DyPd15Sn4 (P4/mmm), (001) surface by r2SCAN -> surface energy per unit area 1.50 J/m^2
Fe3Sn7 (Im-3m) by r²SCAN+DMFT at 600 K with a fixed double counting, paramagnetic -> charge gap of the paramagnetic DMFT solution 0.0 eV, maximum DMFT instantaneous local moment √⟨m_z²⟩ 1.96 μB, DMFT local moment m_loc on long timescales 0.90 μB
Na2TaH6 (P-62m) by r2SCAN -> magnetic moment 0.00 μB per atom
Ti5Sn (Cmmm) by PBEsol+DMFT at 600 K with a fixed double counting, paramagnetic -> charge gap of the paramagnetic DMFT solution 0.0 eV, correlation-induced mass enhancement calculated with DMFT 1.30, DMFT Sommerfeld coefficient per mole of formula units 18.8 mJ/(mol K²), maximum DMFT instantaneous local moment √⟨m_z²⟩ 1.73 μB, largest long-time local moment (z component, paramagnetic DMFT) 0.50 μB